RbAlS2 (space group Ama2) was studied in r2SCAN, where its formation energy equals -1.5 eV per atom.
Within LDA, Pd2InPb3 (space group Fmm2) is found to have a formation energy of -0.3 eV per atom.
Within PET-OMat-S (machine-learned potential), Co2Au10In3Sn (space group Cm) is found to have a formation energy of 0.0 eV per atom.
Mo6Ag (space group Fmmm) was studied in r2SCAN+SOC (remark: doubtful: it includes the strain energy of another functional's geometry), where its formation energy equals 0.1 eV per atom.
Nb3Hf3GeSi2 (space group P-62m) was studied in optPBE-vdW (remark: doubtful: it includes the strain energy of another functional's geometry), where its formation energy equals -0.4 eV per atom.
Au8Ag (space group I4/mmm) was studied in PET-OMat-S (machine-learned potential), where its formation energy equals 0.0 eV per atom.
Within r2SCAN+rVV10, Sn2HfF8 (space group C2/m) (remark: doubtful: it includes the strain energy of another functional's geometry) is found to have a formation energy of -3.2 eV per atom.
Within r2SCAN, Pd2Co2Ni2Si2Ge (space group Pm) (remark: doubtful: a missing or small moment may come from starting with too little spin, or none) is found to have a formation energy of -0.4 eV per atom.
In3Ga3N3PAs2 (space group P1) was studied in r2SCAN, where its formation energy equals -0.1 eV per atom.
Within r2SCAN, FrMnBr3 (space group P6_3/mmc) (remark: not the ground state) is found to have a formation energy of -1.7 eV per atom.
Sn3Si11C2 (space group P3m1) was studied in vdW-DF3-opt1 (remark: doubtful: it includes the strain energy of another functional's geometry), where its formation energy equals 0.4 eV per atom.
BaLaCuS3 (space group Cmcm) was studied in PET-OMat-S+D3(BJ) (machine-learned potential), where its formation energy equals -1.8 eV per atom.